compound  space group  method  result
TlBa2IO6  #225  HSE06  computed lowest direct bandgap 3.21 eV
Hf2OSeS2  #25  HSE06  computed lowest direct bandgap 1.64 eV
TlCuSe  #129  HSE06  computed lowest direct bandgap 1.46 eV
Ca2CuZn2P3  #194  HSE06  computed lowest direct bandgap 1.24 eV; density 4.01 g/cm^3; decomposition energy (negative if stable) -1 meV atom⁻¹